[MACE-MPA-0+D3(BJ) (machine-learned potential)] monoclinic CuGaTeS [Cc]: Hill shear modulus = 23.62 GPa, VRH-averaged elastic modulus E = 63.08 GPa, maximum phonon frequency at Γ (simulation cell) = 307.6 1/cm, mixing energy relative to CuGaTe2 and CuGaS2 in the I-42d structure = 41.43 meV atom⁻¹, Poisson's ratio (Hill) = 0.336, polycrystalline longitudinal sound velocity = 4.196 km s⁻¹
[PET-OMat-S (machine-learned potential)] CoPt4 [R-3m]: Hill shear modulus = 67.19 GPa, VRH-averaged elastic modulus E = 182.8 GPa, elastic stiffness coefficient c11 = 351.6 GPa, elastic stiffness coefficient c12 = 170.9 GPa, elastic stiffness coefficient c13 = 151.1 GPa, elastic stiffness coefficient c33 = 320.0 GPa
[MACE-MPA-0 (machine-learned potential)] monoclinic PtCoNiCu3 [Cm]: Hill shear modulus = 60.59 GPa, VRH-averaged elastic modulus E = 162.4 GPa, maximum phonon frequency at Γ (simulation cell) = 236.6 1/cm, mixing energy relative to PtNi2Cu3 and PtCo2Cu3 in the Amm2 structure = 2.600 meV atom⁻¹, Poisson's ratio (Hill) = 0.340, polycrystalline longitudinal sound velocity = 4.721 km s⁻¹
[SevenNet-l3i5 (machine-learned potential)] Sr4Nb3SbO14 [Cm]: Hill shear modulus = 52.80 GPa, VRH-averaged elastic modulus E = 134.7 GPa, maximum phonon frequency at Γ (simulation cell) = 840.3 1/cm, Poisson's ratio (Hill) = 0.275, polycrystalline longitudinal sound velocity = 5.798 km s⁻¹, speed of sound (shear waves, polycrystal) = 3.229 km s⁻¹
[hybrid DFT (HSE06)] Y2VAsO8 [I-4m2]: Hill shear modulus = 56.69 GPa, VRH-averaged elastic modulus E = 149.5 GPa, elastic stiffness coefficient c11 = 243.8 GPa, elastic stiffness coefficient c12 = 44.00 GPa, elastic stiffness coefficient c13 = 90.93 GPa, elastic stiffness coefficient c33 = 326.3 GPa
[MACE-MPA-0 (machine-learned potential)] tetragonal Ta2WSi2 [P4/mbm]: Hill shear modulus = 134.9 GPa, VRH-averaged elastic modulus E = 352.4 GPa, elastic stiffness coefficient c11 = 469.2 GPa, elastic stiffness coefficient c12 = 225.5 GPa, elastic stiffness coefficient c13 = 233.3 GPa, elastic stiffness coefficient c33 = 402.8 GPa
[hybrid DFT (HSE06)] trigonal AlSiO3 [P-31m]: Hill shear modulus = 97.56 GPa, VRH-averaged elastic modulus E = 245.2 GPa, elastic stiffness coefficient c11 = 387.1 GPa, elastic stiffness coefficient c12 = 102.1 GPa, elastic stiffness coefficient c13 = 76.30 GPa, elastic stiffness coefficient c33 = 259.2 GPa
[hybrid DFT (HSE06)] rhombohedral Cs3Rb2AuBiSb [R3m]: Hill shear modulus = 6.19 GPa, VRH-averaged elastic modulus E = 16.11 GPa, mixing energy relative to Cs3Rb2AuBi2 and Cs3Rb2AuSb2 in the R-3m structure = 0.505 meV atom⁻¹, Poisson's ratio (Hill) = 0.302, polycrystalline longitudinal sound velocity = 2.077 km s⁻¹, speed of sound (shear waves, polycrystal) = 1.107 km s⁻¹
[rigid-ion Morse (force field)] normal spinel Mg2SnO4 [Fd-3m]: Hill shear modulus = 49.04 GPa, VRH-averaged elastic modulus E = 132.5 GPa, elastic stiffness coefficient c11 = 173.5 GPa, elastic stiffness coefficient c12 = 135.9 GPa, elastic stiffness coefficient c44 = 91.14 GPa, Poisson's ratio (Hill) = 0.351
[PET-MAD-S 1.6 (machine-learned potential)] rhombohedral TiNb3CN3 [R3m]: Hill shear modulus = 118.1 GPa, VRH-averaged elastic modulus E = 306.5 GPa, elastic stiffness coefficient c11 = 386.3 GPa, elastic stiffness coefficient c12 = 161.6 GPa, elastic stiffness coefficient c13 = 197.3 GPa, elastic stiffness coefficient c33 = 388.3 GPa
[MACE-MPA-0 (machine-learned potential)] monoclinic Ca3SnPb2Hg3O6Cl6 [Cm]: Hill shear modulus = 15.08 GPa, VRH-averaged elastic modulus E = 40.07 GPa, maximum phonon frequency at Γ (simulation cell) = 555.9 1/cm, mixing energy relative to CaPbHgO2Cl2 and CaSnHgO2Cl2 in the Cm structure = -3.580 meV atom⁻¹, Poisson's ratio (Hill) = 0.329, polycrystalline longitudinal sound velocity = 3.206 km s⁻¹
[MACE-MPA-0 (machine-learned potential)] Zr4TiZn [Cmmm]: Hill shear modulus = 30.10 GPa, VRH-averaged elastic modulus E = 81.50 GPa, Poisson's ratio (Hill) = 0.354, polycrystalline longitudinal sound velocity = 4.546 km s⁻¹, speed of sound (shear waves, polycrystal) = 2.161 km s⁻¹, elastic-constant Debye temperature T_D = 264.3 K
[PET-OMat-S (machine-learned potential)] tetragonal Fe2PtNi [I-4m2]: Hill shear modulus = 65.57 GPa, VRH-averaged elastic modulus E = 175.1 GPa, elastic stiffness coefficient c11 = 231.0 GPa, elastic stiffness coefficient c12 = 169.8 GPa, elastic stiffness coefficient c13 = 144.3 GPa, elastic stiffness coefficient c33 = 222.2 GPa
[PET-MAD-S 1.6 (machine-learned potential)] cubic KRbCd2F6 [Fm-3m]: Hill shear modulus = 25.98 GPa, VRH-averaged elastic modulus E = 68.78 GPa, maximum phonon frequency at Γ (simulation cell) = 519.0 1/cm, Poisson's ratio (Hill) = 0.324, polycrystalline longitudinal sound velocity = 4.688 km s⁻¹, speed of sound (shear waves, polycrystal) = 2.392 km s⁻¹
[PET-OMat-S (machine-learned potential)] tetragonal B2Si2Ge2AsP [P-4]: Hill shear modulus = 76.55 GPa, VRH-averaged elastic modulus E = 183.8 GPa, elastic stiffness coefficient c11 = 182.5 GPa, elastic stiffness coefficient c12 = 62.99 GPa, elastic stiffness coefficient c13 = 62.79 GPa, elastic stiffness coefficient c33 = 177.6 GPa
[EAM (force field)] trigonal Ag4Cu5 [P3m1]: Hill shear modulus = 30.83 GPa, VRH-averaged elastic modulus E = 84.67 GPa, elastic stiffness coefficient c11 = 161.4 GPa, elastic stiffness coefficient c12 = 86.29 GPa, elastic stiffness coefficient c13 = 81.49 GPa, elastic stiffness coefficient c33 = 180.1 GPa